Computed values

| crystal | symmetry | case | theory | remark | result |
|---|---|---|---|---|---|
| the gas-phase dissociative electron attachment e⁻ + GaF3 → GaF2⁻ + F | - | - | PBE0-D3(BJ)//ωB97X-D3(BJ) | not checked against measurements | thermochemical onset at 0 K 2.16 eV |
| hydrogenated amorphous silicon carbonitride (a-SiCN:H, 39 at.% H, Si36N22C28H54 cell) | - | reaction Si-H + H2O → Si-OH + H2 of one molecule with one Si-H bond, scissile bond 1.5 Å, one site picked for a low-lying TS, Si reaction center bound to 1 H, 1 N and 2 C, departing H bound to 1 Si | r²SCAN+rVV10 | this method missed its lab check on reaction energies; the glass is a bond-switching model | Gibbs free energy of reaction at 25 °C with the byproduct released to the gas phase and each gas at 1 bar -1.18 eV; Gibbs free energy of reaction at 400 °C with the byproduct released to the gas phase and each gas at 1 bar -1.09 eV; Gibbs free energy of reaction at 900 °C with the byproduct released to the gas phase and each gas at 1 bar -1.02 eV |
| NH adsorbate on a clean CoSi2(111) substrate ending in a Si/Co/Si trilayer | - | associative (non-dissociative) adsorption at 0.91 nm⁻² | vdW-DF2 | a bond of the surface opens | shortest N(adsorbate)-Si(surface) bond length 1.97 Å |
| cubic AsB | F-43m | carbon at the arsenic position (CAs), defect charge -1, concentration 1e20 cm⁻³, carrier-phonon scattering not included | PBEsol (partly with r²SCAN force constants) + T-matrix and Boltzmann transport | the same calculation in r2SCAN missed its lab check on dopants that give free carriers; from a small supercell, whose images affect the defect strongly | reduction in lattice thermal conductivity at 300 K 83 %; increase in thermal resistivity at 300 K 3.9 m K/kW |
| (110)Si/SiO2 structure (model no. 2) | - | Si dangling bond (backed by three Si, a centre of the Pb family) (charge +1; 1.5 Å into the Si from the interface; nearest its centre are Si at 0.0 Å, Si at 2.3 Å and Si at 2.4 Å) in a stack | PBEsol on HSE06 geometries | atoms' shifts narrowly missed their lab check; one small model of the interface | O 1s ΔBE due to the defect (initial state, single atom, r = 3.5 Å from the defect centre) 0.44 eV; initial-state Si 2p core-electron binding energy shift (ΔCEBE) induced by the defect on one atom lying 3.6 Å from its centre, the lower in value of 2 classes at that radius 0.34 eV; defect-induced ΔEB(Si 2p) (initial state, one atom 3.6 Å from the defect center, higher of 2 distinct values there) 0.48 eV; Si 2p ΔBE due to the defect (initial state, single atom, r = 3.8 Å from the defect centre) 0.36 eV; O 1s ΔBE due to the defect (initial state, single atom, r = 3.8 Å from the defect centre) 0.25 eV; initial-state Si 2p core-electron binding energy shift (ΔCEBE) induced by the defect on one atom lying 3.9 Å from its centre, the lower in value of 2 classes at that radius 0.28 eV |
| the gas-phase reaction CH3C(O)OH + SiCl(OSiH3)3 → HCl + Si(OSiH3)3(OC(O)(CH3)) | - | second reactant: a molecular model of a chloride; surface modeled: silica | transition-state theory with Eckart tunneling on PW6B95-D3(BJ)//ωB97X-D3(BJ) | not checked against measurements | log10(k∞/cm³ molecule⁻¹ s⁻¹) at 100 °C -26.4; log10(k∞/cm³ molecule⁻¹ s⁻¹) at 200 °C -24.3; log10(k∞/cm³ molecule⁻¹ s⁻¹) at 300 °C -22.9; log10(k∞/cm³ molecule⁻¹ s⁻¹) at 400 °C -21.9 |
| gas-phase reaction WCl5(OH) → WCl4(OH) + Cl | - | - | r²SCAN-D4//PBE0-D3(BJ) | - | bond dissociation enthalpy at 298 K 238.5 kJ mol⁻¹ |
| wurtzite-type Al0.75Sc0.25N with gadolinium substituted on 2.08% of the cation sites | - | fully relaxed, single Al35Sc12GdN48 SQS | DFT-r2SCAN | not checked against measurements | a-axis lattice parameter 3.236 Å; c-axis lattice parameter 5.034 Å |